DFT results

At the r2SCAN meta-GGA level, Y10IrAl3 in P63/mmc shows a states at the Fermi level of 0.90 per eV per atom.
At the r2SCAN meta-GGA level, Ba₈RhPdPt₂ in Cmmm, orthorhombic shows a resistivity times mean free path along worst axis of 61.5 ×10⁻¹⁶ Ω m².
According to r2SCAN meta-GGA, NaGdRhH₆ in F4̄3m, cubic has an interband ε2 (0.5 eV) of 8.0, an interband ε2 (0.75 eV) of 11, an interband ε2 (1 eV) of 6.1, an interband ε2 (1.25 eV) of 9.9, an interband ε2 (1.5 eV) of 6.0 and an interband ε2 (2 eV) of 2.6.
At the r2SCAN+rVV10 shifted to the HSE06 gap level, NaInNpBr₆ in P3̄1c, trigonal shows a computed onset above band gap of 0.22 eV, an onset of direct absorption at 10 per μm of 1.76 eV, a direct absorption at 589 nm of 1.3 per μm and an efficiency of an ideal solar cell 0.5 μm thick by direct absorption of 19.8 %.
At the r2SCAN meta-GGA level, La₃ZnIn in Cmcm, orthorhombic shows an elastic constant (C11) of 69.3 GPa, an elastic constant (C12) of 32.6 GPa, an elastic constant (C13) of 20.6 GPa, an elastic constant (C22) of 43.8 GPa, an elastic constant (C23) of 31.8 GPa and an elastic constant (C33) of 71.1 GPa.
According to r2SCAN meta-GGA, HfCo4Au in F-43m has a log moment slope with log volume of 0.89 and a hydrostatic bulk modulus of 188 GPa.
According to r2SCAN meta-GGA, Ni₂TaAl in P6₃/mmc, hexagonal has a resistivity times mean free path along worst axis of 28.4 ×10⁻¹⁶ Ω m² and a spin polarisation of current of 21 %.
According to r2SCAN+U+rVV10, NiPdF₂ in R3̄m, rhombohedral has a field gradient Vzz (Ni) of 0.27 ×10²¹ V/m², a field gradient's asymmetry (Ni) of 0.00, a quadrupole coupling size (Ni) of 1.07 MHz, a highest NQR line (Ni) of 0.533 MHz, a field gradient Vzz (F) of -0.95 ×10²¹ V/m² and a field gradient's asymmetry (F) of 0.00.
At the r2SCAN meta-GGA level, WRu₂ in C2/m, monoclinic shows a permittivity at 633 nm (ε1) of 0.77 and a permittivity at 633 nm (ε2) of 44.
According to r2SCAN meta-GGA, TlSr2ScO5 in Ima2 has an electrons per atom (filled shells, Tl 6s) of 0.9, a band centre from the valence band top (filled shells, Tl 6s) of -5.49 eV, an electrons per atom (filled shells, Tl 6p) of 0.8, a band centre from the valence band top (filled shells, Tl 6p) of -2.73 eV, an electrons per atom (filled shells, Sc 3d) of 1.3 and a band centre from the valence band top (filled shells, Sc 3d) of -2.29 eV.
According to r2SCAN+rVV10, PaBr₃ in P1̄, triclinic has a volume of 34.1 Å³/atom.
According to r2SCAN meta-GGA, Fe3NiP4 in Pm has an elastic constant (C44) of 133 GPa, an elastic constant (C55) of 139 GPa, an elastic constant (C66) of 137 GPa, an elastic constant (C15) of -2.7 GPa, an elastic constant (C25) of -4.1 GPa and an elastic constant (C35) of -0.9 GPa.